With DFT-LDA, we obtain for GeSiO₄ (space group Cmmm, No. 65) a volume of 8 Å³/atom.
With CHGNet 0.3.0 (machine-learned potential), we obtain for Nb₂C (space group P3̄m1, No. 164) ([0001] axis strained uniaxially by -3.6%) a volume of 14 Å³/atom.